DFT results

amorphous SiO2 with 4.1 OH per nm², tris(dimethylamino)(methyl)silane adsorbed, 1.45 nm² cell, gas at 10 Pa / transition-state theory on HSE06-D3(BJ)//r²SCAN+rVV10 (remark: not checked against measurements; one patch of a glass that a learned potential made; the slab has a lower form) / log₁₀ of the equilibrium fractional surface coverage of the undissociated molecule at 250 °C, reactions excluded -4.8
a-Si3N4 surface bearing 4.3 NH2 groups and 4.3 NH groups per nm², FC6H4NH2 adsorbed, in-plane cell area 1.16 nm², pressure of the gas 10 Pa / transition-state theory on HSE06-D3(BJ)//r²SCAN+rVV10 (remark: not checked against measurements; one patch of a glass that a learned potential made; the reference surface relaxed to a lower form; the slab has a lower form) / log₁₀ of the equilibrium fractional surface coverage of the undissociated molecule at 250 °C, reactions excluded -4.7
OH-terminated amorphous Al2O3 (7.2 OH nm⁻²), Mo(CO)6 adsorbed on a full inhibitor layer of 1,2,4-triazole (bound by triazole + OH* → C2H2N3* + H2O; 2.7 per nm²), in-plane cell area 1.11 nm², pressure of the gas 10 Pa / transition-state theory on r²SCAN+rVV10 (remark: not checked against measurements; one patch of a glass that a learned potential made; the slab has a lower form; with estimated vibrations) / log₁₀ of the equilibrium fractional surface coverage of the undissociated molecule at 250 °C, reactions excluded -5.8
clean Ru(0001), bis(cyclopentadienyl)cobalt adsorbed, in-plane cell area 1.01 nm², pressure of the gas 10 Pa / transition-state theory on rev-vdW-DF2//r²SCAN+rVV10 (remark: this method missed its lab check on desorption) / log₁₀ of the equilibrium fractional surface coverage of the undissociated molecule at 250 °C, reactions excluded 0.0
clean W(110), Mo(CO)6 adsorbed on a full inhibitor layer of benzaldehyde (bound by benzaldehyde → C7H5O* + ½ H2; 2.0 per nm²), less one molecule per cell,, in-plane cell area 1.48 nm², pressure of the gas 10 Pa / transition-state theory on rev-vdW-DF2//r²SCAN+rVV10 (remark: not checked against measurements; the adsorbed molecule has taken so much charge that it has all but reacted; with estimated vibrations) / log₁₀ of the equilibrium fractional surface coverage of the undissociated molecule at 250 °C, reactions excluded 0.0
OH-terminated amorphous HfO2 (6.7 OH nm⁻²), tricarbonyl(trimethylenemethane)ruthenium adsorbed on a full inhibitor layer of (dimethylamino)trimethylsilane (bound by SiMe3(NMe2) + H* → SiC3H9* + C2H7N; 2.5 per nm²), less one molecule per cell,, in-plane cell area 1.19 nm², pressure of the gas 10 Pa / transition-state theory on ωB97M-V//r²SCAN+rVV10 (remark: not checked against measurements; one patch of a glass that a learned potential made; with estimated vibrations) / log₁₀ of the equilibrium fractional surface coverage of the undissociated molecule at 250 °C, reactions excluded -6.3